a-SiC:H (42 at.% H, Si40C44H60), reaction Si-H + NH3 → Si-NH2 + H2 of one molecule with one Si-H bond, one site selected for low final-state energy, d(Si–H) = 1.5 Å, attacked Si with 1 H and 3 C neighbors, leaving H with 1 Si / r2SCAN+rVV10 (remark: this method missed its lab check on reaction energies; the glass is a bond-switching model) / final-state energy relative to the free reactant molecule and pristine glass (by-product in the gas phase, negative if exoergic): -0.41 eV
OH-terminated amorphous SiO2 (4.1 OH nm⁻²), reaction O-H* + Ru(cymene)(chd) → O-Ru(cymene)(chd·H)* (Ru(cymene)(chd) = (1,3-cyclohexadiene)(p-cymene)ruthenium), A = 1.45 nm² per cell / r2SCAN+rVV10 (remark: not checked against measurements; one patch of a glass that a learned potential made; the slab has a lower form) / ΔE_rxn (separated reactants → adsorbed products): -1.26 eV
the reaction SiICH2CHCH2* → SiCH2CHCH2* + I* on Co/Si-terminated CoSi(100) / r2SCAN+rVV10//rev-vdW-DF2 (remark: not checked against measurements; the slab's lower magnetic state isn't used) / ΔE of reaction with adsorbates at infinite separation: 0.36 eV
the reaction NH2* + NH* → NH3* + N* on Hf/N-terminated HfN(100) / optB88-vdW//rev-vdW-DF2 (remark: not checked against measurements; the program warned about an electronic state) / ΔE of reaction with adsorbates at infinite separation: 1.45 eV
dissociation step acacH(ad) → acac(ad) + H(ad) on the Rh(211) facet, Hacac: acetylacetone (enol), acac: acetylacetonate / optB88-vdW//rev-vdW-DF2 (remark: not checked against measurements) / ΔE of reaction with adsorbates at infinite separation: -0.28 eV
Mo((CH3)3CN)(N(CH3)2) dissociation to Mo(N(CH3)2) + (CH3)3CN (all species adsorbed on Mo(321)) / optB88-vdW//rev-vdW-DF2 (remark: this method puts whole depositions too far uphill; a ligand is bound by another atom than usual) / ΔE of reaction with adsorbates at infinite separation: 0.05 eV
bare Co(0001) slab, reaction SiMe3(NMe2) → C5H14NSi* + H* (by C-H scission; SiMe3(NMe2) = (dimethylamino)trimethylsilane), A = 0.84 nm² per cell / RPBE//r2SCAN+rVV10 (remark: not checked against measurements) / annealed-surface reaction energy, separated reactants to adsorbed products: 0.77 eV
the reaction WOCl4* + Si* → WOCl3* + SiCl* on Si-terminated tetragonal WSi2(112) / r2SCAN+rVV10//rev-vdW-DF2 (remark: this method puts whole depositions too far uphill; the surface itself rearranges) / ΔE of reaction with adsorbates at infinite separation: -0.84 eV